Within r2SCAN+rVV10, Hf4SnS4Se6 (P3m1) (+2% uniaxial strain along [1-100]) is found to have an energy relative to the unstrained cell of 3.660 meV/atom and a uniaxial stress, positive in tension of 2.468 GPa.